Simulation summary

compound; space group; case; functional; result
ZrSn2SiO8; Cmm2; -; r²SCAN; computed band gap 2.7 eV
WCuAl4; Cmme; -; PET-MAD-S 1.6 (machine-learned potential); volume 16 Å³/atom
MnFeCo2Ni4; Pmm2; uniaxially strained by +3.6% along [001]; MEAM (force field); volume 11 Å³/atom
Sc3GaN4; Fmmm; -; PBEsol; "density 5.014 g/cm³; mean distance to the nearest neighbour 2.182 Å; lattice constant a 6.226 Å; lattice constant b 8.876 Å; lattice constant c 12.49 Å"